[PBE+U] GdPd2Ge (space group #62): lattice constant a = 7.515 Å, b = 7.126 Å, c = 5.660 Å
[PBE] GaSc4N5 (space group R-3m): reciprocal of the direction-averaged inverse hole effective mass = 0.638 m_0, G_VRH = 120.1 GPa, Young's modulus (Voigt–Reuss–Hill average) = 300.0 GPa, C11 = 396.6 GPa, C12 = 116.8 GPa
[PET-OMAD-S (machine-learned potential)] Ge4ScBi3Te10 (space group #6), biaxial ε∥ = +0.75%, (001) plane: volume per atom = 31 Å3/atom
[MACE-MPA-0 (machine-learned potential)] HfSeTe, sheet (remark: without LO-TO splitting): top zone-centre optical mode = 196 cm-1